{"compound": "Zn substitution for Cu at the (112)[1-10] symmetric tilt GB in CuAl2 (θ phase)", "system": "one solute atom per 0.83 nm²", "method": "DFT-PBEsol", "remark": "not checked against measurements; the fracture surfaces are metastable", "Rice-Wang change in the work of separation per solute atom (negative if embrittling) (solute left where the cleavage finds it) [eV]": -0.21}
{"compound": "Co on the Si site at the tetragonal MoSi2(110)‖β-Si3N4(0001) coincidence interface", "system": "one solute atom per 0.53 nm², matched at 3:1 surface cells, rotated by 29.9°, Si3N4 strained by 3.1% and 2.8%", "method": "DFT-PBEsol", "remark": "the same calculation in r2SCAN missed its lab check; an idealized interface, with no sites tried inside the Si3N4; the fracture surfaces are metastable; includes a transfer of charge that parted faces wouldn't have", "Rice-Wang change in the work of separation per solute atom (negative if embrittling) (solute on the Si3N4 fracture surface) [eV]": 1.57}